the gas-phase reaction BiH2I → BiH + HI by ωB97M-V (remark: not checked against measurements; spin-contaminated; the products need a change of spin) → single-step enthalpy barrier at 298 K 130.1 kJ mol⁻¹, one-step activation free energy at 298 K and 1 bar 126 kJ mol⁻¹, one-step activation free energy at 500 K and 1 bar 124 kJ mol⁻¹, one-step activation free energy at 700 K and 1 bar 122 kJ mol⁻¹, single-step entropy of activation, ΔS‡, at 298 K and 1 bar 13 J/(mol K)
gaseous Rh(SiH3)(CO)2, name: dicarbonyl(silyl)rhodium by ωB97X-D3(BJ) → Rh–Si distance 2.289 Å, distance from central Rh to ligand C 1.918 Å, bond angle ∠(C–Rh–C) 167 °, minimum bond angle θ(C–Rh–Si) 82 °, largest carbon–rhodium–silicon bond angle 85 °
Ru(acac)3(ad) → Ru(acac)2(ad) + acac(ad) at the ruthenium (0001) surface, acac: acetylacetonate by harmonic transition-state theory on optB88-vdW//rev-vdW-DF2 (remark: the same calculation in rev-vdW-DF2 missed its lab check on barriers; DFT didn't follow the whole path) → lg(k_rev/s⁻¹) at 300 °C, site-normalised, unit coverages -2.2, log10 of the reaction probability per gas-surface collision at 300 °C 0.0
bare CsCl-type RuSi(110) with an atomically flat surface, periodic surface cell of 96 Å² by r2SCAN → percentage change in the first interlayer spacing on relaxation -0.9 %
ordered Hf0.5Zr0.5O2 in Pc, (Va(O)–C(O)) defect complex, polar orthorhombic phase, Hf and Zr in alternate (001) planes, charge +3, spin 1/2, on the O site with 1 Hf and 2 Zr at a mean 2.11 Å and the O site with 2 Hf and 1 Zr at a mean 2.11 Å, about C1 symmetry, nucleus: Zr with 7 O at 2.09 to 2.29 Å, 3.18 Å from the atom with the most spin by r2SCAN on HSE06 geometries (remark: the isotropic part lacks core polarization; in a test radical the isotropic part was over 25% off the all-electron value) → axial hyperfine parameter b of ⁹¹Zr (defined by A∥ = a + 2b) -2.75 MHz
BuPO3H2 adsorbed on bare α-MoO3(010), coverage 0.77 × 10¹⁴ cm⁻², molecular state by r2SCAN+rVV10 → shortest bond from adsorbate O to surface Mo 2.22 Å, shortest hydrogen-to-acceptor distance, O-H···O, with the H from the adsorbate 1.72 Å, largest change in P–O bond distance upon adsorption 0.054 Å, largest change in O–H bond distance upon adsorption 0.017 Å
GaN, Hg(Ga), total magnetization (μB): 1 for q = 0, 0 for q = -1 by HSE06 (remark: such energies were too low in their lab check) → vertical PL energy, conduction band electron captured by the defect at q = 0 2.08 eV, vertical photoionization energy for electron emission from charge state -1 2.88 eV, vertical emission energy for radiative capture of a hole by the defect in charge state -1 0.34 eV, E_abs for hole photoemission to the valence band from q = 0 (vertical) 1.13 eV
interstitial N2 in a-InGaZnO4 (cooling rate 3 K/ps), at a site beside a void where it rests at charge 0 as an N2 molecule, with N bonded to Zn at 2.18 Å, and N bonded to In at 2.42 Å, Fermi level at the conduction band minimum, against N2 gas by HSE06 (relaxed in HSE06) (remark: a learned potential made the glass; not checked against measurements; without dispersion; one site in one model) → formation energy of the defect in the 0 charge state 1.56 eV
rutile TiO2 supercell (8 formula units) with 1 Sr and 2 Ta substituting for Ti atoms, lowest-energy ordering found, stress-free Cm structure, ideal rutile setting with a ≤ b, clamped single-domain response at 0 K by PBEsol (remark: the same calculation in r2SCAN+rVV10 missed its lab check; the cell is polar, so this may be a frozen ferroelectric's response; undoped rutile TiO2 comes out much too soft) → relative permittivity ε_r in the c direction from the D–E chord between ±1 MV/cm 35.0, P_ind (1 MV/cm, c axis, stiffer polarity) 2.98 μC/cm2, stored energy density at 1 MV/cm along c (stiffer field polarity) 1.48 J/cm³, P_ind (1 MV/cm, c axis, softer polarity) 3.04 μC/cm2, energy stored per unit volume at 1 MV/cm with the field along c in the more easily polarised sense 1.52 J/cm³
beta-Si3N4 in P6_3/m, C(N), 3-coordinate N site, mean N–Si bond length 1.73 Å, spin-only moments 0 μB (charge +1) and 1 μB (charge 0) by HISS (remark: such values missed their lab check) → reorganization energy in charge state +1, from the optimized geometry of charge state 0 1.35 eV, reorganization energy in charge state 0, from the optimized geometry of charge state +1 3.96 eV
excess Sb atom in non-crystalline Al2O3, in charge state +1, mean value across supercells by r2SCAN (remark: not checked against measurements; a learned potential made the glass; a lower path may be missing) → migration barrier over 10 Å from the lowest-energy site 4.65 eV
a free-standing (110) film of 16 cation layers cut from monoclinic (P21/c) HfO2, bare by r2SCAN+rVV10 (remark: not checked against measurements; the k-mesh can miss a band edge) → ionisation energy (mean of both faces) 6.08 eV, mean electron affinity of the two faces 1.77 eV, computed E_gap (counting any surface states) 4.3 eV